Calculated properties

Lu₂NO (Fd3̄m, no. 227)
functional: r²SCAN
formation energy per atom: -2.6 eV atom⁻¹

BaSiF₆ (R3̄, no. 148)
functional: HSE
formation energy per atom: -3.7 eV atom⁻¹
experimental value: BaSiF6 (R-3m): formation enthalpy -2894 kJ/mol (298 K)

Sc₂In₃YP₆ (P3m1, no. 156)
functional: LDA
formation energy per atom: -0.7 eV atom⁻¹

Ni5PbSi (P4/mmm)
functional: SevenNet-l3i5 (machine-learned potential)
formation energy per atom: -0.1 eV atom⁻¹